r2SCAN+rVV10 gives the reaction Ni(CO)4 → Ni(CO)3* + CO (neutral ligand's displacement) on α-cristobalite SiO2(101) with 4.9 single silanols per nm² (1.63 nm² cell) a R(Ni-O) in the transition-state geometry, new bond of 2.81 Å, a transition-state interatomic distance of the Ni–C bond broken in the reaction of 2.93 Å and a lower bound on the TS imaginary frequency of 42 cm^-1.